We ran HSE06 on r2SCAN geometries on an O atom (bonded to 2 In and 1 Ga; 2.77 Å from the defect) at an O vacancy holding two H (charge 0; as two H on metals; the missing O was bonded to 1 In, 1 Ga and 1 Zn; nearest metals Ga at 2.0 Å, Zn at 2.2 Å, In at 2.2 Å, Ga at 3.0 Å and Zn at 3.7 Å) in InGaZnO4 (amorphous, low density, 4.75 g/cm³) (remark: such values missed their lab check; a learned potential made the glass) and found that its C_Q(¹⁷O) is 4.69 MHz.